First-principles data

Task: estimate the r²SCAN on HSE06 geometries result for a defect pair of substitutional F on the O site and substitutional La on the Al site (F(O)–La(Al)) in α-aluminum oxide (charge 0, spin 1/2, about C1 symmetry, nucleus: O with 4 Al at 1.87 to 2.01 Å, 1.9 Å from the atom with the most spin) (remark: this charge is never the stable one).
Answer: quadrupole coupling eQVzz/h of ¹⁷O 1.67 MHz and net spin on the atom (in its Voronoi cell) 0.050 electrons